## reaction Cu(Me-amd)* + H* → Cu* + HMe-amd* on Al/Cu-terminated η2-CuAl(001) (axes b < c < a), HMe-amd: N,N'-dimethylacetamidine, Me-amd: N,N'-dimethylacetamidinate
optB88-vdW//rev-vdW-DF2 results
remark: this method puts whole depositions too far uphill
reaction energy (each species adsorbed separately): 0.08 eV

## the reaction CC(O)CCHO* → CC(O)CCO* + H* on Ir(100)
r2SCAN+rVV10//rev-vdW-DF2 results
remark: not checked against measurements
reaction energy (each species adsorbed separately): 0.23 eV